Computed values

Compound & System & Theory & Remark & ΔΦ$_{B}$,n (> 0 when the effective work function increases) [eV] \\
\hline
oxygen vacancy in TiN(001)/m-HfO$_{2}$(010)/TiN(001) stack with 7.5 extra O atoms per nm² & interface #2, 2.1 Å from the electrode's outermost atomic layer, first shell of 2 Hf and 1 Ti, 9.4×10¹³/cm² & PBEsol & one site in one model; includes a wider rearrangement of the stack; only its sign was checked against measurements & -0.10 \\
substitutional O at the N site in an amorphous HfO$_{2}$ stack between TaN(001) electrodes with 4.8 extra O/nm² & in the electrode, 4.4 Å from interface 1, coordinated by 6 Ta, 8.0×10¹³ cm⁻² & PBEsol & one site in one model; only its sign was checked against measurements & 0.00 \\
Al on Hf's site in a stack of monoclinic HfO$_{2}$(001) between TaC(001) electrodes & interface #1, 2.2 Å from the electrode's outermost atomic layer, first shell of 1 C and 5 O, 7.5×10¹³/cm² & PBEsol & one site in one model; only its sign was checked against measurements & 0.12 \\
interstitial O in a stack of monoclinic ZrO2(010) between TiN(001) electrodes with 5.5 more O per nm² & 2.5 Å from the electrode's outer plane at interface 1, 9.2×10¹³ per cm² & PBEsol & one site in one model; only its sign was checked against measurements & 0.17 \\
Al on Pt's site in a stack of amorphous HfO2 between Pt(111) electrodes & electrode plane in contact with the oxide, interface 1, first shell of 1 O + 9 Pt, defect coverage 9.9×10¹³ cm⁻² & HSE06 & one site in one model; run without spin; only its sign was checked against measurements & -0.06 \\
W vacancy in a stack of monoclinic HfO2(010) between W(110) electrodes & electrode plane in contact with the oxide, interface 1, first shell of 2 O + 8 W, defect coverage 9.4×10¹³ cm⁻² & PBEsol & one site in one model; only its sign was checked against measurements & -0.07 \\
Cl on the O site of o-Hf$_{0.5}$Zr$_{0.5}$O$_{2}$ sandwiched between TiN(111) electrodes having 5.6 more O per nm² & interface #1, 1.5 Å from the electrode's outermost atomic layer, first shell of 2 Hf and 3 Ti, 6.3×10¹³/cm² & r²SCAN & one site in one model; the oxide holds a little charge at the Fermi level; only its sign was checked against measurements & -0.05 \\
F on O's site in a stack of monoclinic HfO$_{2}$(001) between Ti$_{3}$AlC(001) electrodes & interface #1, 2.7 Å from the electrode's outermost atomic layer, first shell of 2 Hf and 1 Ti, 7.5×10¹³/cm² & r²SCAN & one site in one model; the defect moves or rebonds away from this site; only its sign was checked against measurements & 0.08 \\
interstitial O in a heterostructure of monoclinic HfO$_{2}$(010) between Mo(110) electrodes & interface 1, 3.4 Å on the electrode side, density per area 9.4×10¹³ cm⁻² & HSE06 & one site in one model; only its sign was checked against measurements & 0.01 \\
an O vacancy in a stack of amorphous Al2O3 between TiN(001) electrodes with 5.2 more O per nm² & 3.8 Å from the electrode's outer plane at interface 2, in the amorphous Al2O3, at a site bonded to 3 Al, 8.6×10¹³ per cm² & r²SCAN & one site in one model; includes a wider rearrangement of the stack; another form of the defect shifts it differently; only its sign was checked against measurements & -0.80 \\
interstitial H in a stack of orthorhombic Hf0.5Zr0.5O2 between W(001) electrodes & 1.5 Å from the electrode's outer plane at interface 2, 7.5×10¹³ per cm² & LAK & one site in one model; only its sign was checked against measurements & -0.04 \\
La doping on the Al site in an amorphous Al$_{2}$O$_{3}$ capacitor stack with Mo(110) electrodes on both sides & 2.7 Å from the electrode's outer plane at interface 1, at a site bonded to 4 O, 8.9×10¹³ per cm² & PBEsol & one site in one model; includes a wider rearrangement of the stack; only its sign was checked against measurements & 0.14 \\